First-principles data

La_Fe⁰ (7-fold site) in LaFe3Ge2 (space group #194) (36-atom cell) was studied in DFT-HSE06 (remark: doubtful), where its total spin moment ms of the cell equals 44.31 μ_B.

Within TASK, Al_Zn⁰ in ZnCrAlS4 (space group #74) (28-atom cell) is found to have a total spin moment ms of the cell of 13 μ_B and a largest single-site spin moment (m_max) of 3.172 μ_B.

Within DFT-PBEsol, Hg_Tl in NaTl2AlF6 (space group #225) (1 in 8) is found to have a total spin moment ms of the cell of 1 μ_B and a largest single-site spin moment (m_max) of 0.522 μ_B.

Within r2SCAN+rVV10, In_Co in Sr3CoPtO6 (space group #167) (1 in 4) is found to have a total spin moment ms of the cell of 8 μ_B and a largest single-site spin moment (m_max) of 2.433 μ_B.

Within DFT-PBEsol, Va_O⁰ (site 2 of 3) in barium metavanadate (BaV2O6) (space group #12) (27-atom cell) is found to have a total spin moment ms of the cell of 2 μ_B and a largest single-site spin moment (m_max) of 0.362 μ_B.

Within DFT-r2SCAN, As_Se (site 3 of 3) in Cd5ZnS3Se3 (space group #146) (1 in 12) is found to have a total spin moment ms of the cell of 1 μ_B and a largest single-site spin moment (m_max) of 0.280 μ_B.

Ti substituting for Fe in LiLa2FeO6 (space group R-3) (1 in 4) was studied in r2SCAN+rVV10 (remark: not the ground state; doubtful: the moment doesn't fit the electron count, so bands are partly filled on this k-mesh), where its total spin moment ms of the cell equals 8.593 μ_B and its largest single-site spin moment (m_max) equals 2.457 μ_B.

Bi_Ca in K2NiF4-type calcium orthosilicate (1 in 18) was studied in r2SCAN+D3(BJ), where its total spin moment ms of the cell equals 1 μ_B and its largest single-site spin moment (m_max) equals 0.170 μ_B.

V_Li⁰ (site 2 of 2) in γ-lithium tetrathiophosphate (32-atom cell) was studied in mTASK, where its total spin moment ms of the cell equals 1.003 μ_B and its largest single-site spin moment (m_max) equals 0.188 μ_B.

Zn_Ga (site 1 of 2) in MnGa2S3Te (space group #1) (1 in 10) was studied in SOGGA, where its total spin moment ms of the cell equals 24 μ_B and its largest single-site spin moment (m_max) equals 4.183 μ_B.

Within DFT-r2SCAN, Au_V in alpha-divanadium pentoxide (space group #59) (1 in 8) is found to have a total spin moment ms of the cell of 2 μ_B and a largest single-site spin moment (m_max) of 1.035 μ_B.

Within vdW-DF2, Zr_I (site 2 of 4) in NaAuI4O12 (space group #1) (1 in 8) is found to have a total spin moment ms of the cell of 1 μ_B and a largest single-site spin moment (m_max) of 0.243 μ_B.